{"compound": "cubic BaSrAlTaO6", "space_group": "No. 216", "method": "PET-OMAD-S (machine-learned potential)", "remark": "doubtful: the cell and its end members may not have kept one structure", "energy of mixing from Sr2AlTaO6 and Ba2AlTaO6 in the Fm-3m structure [meV/atom]": 7.178}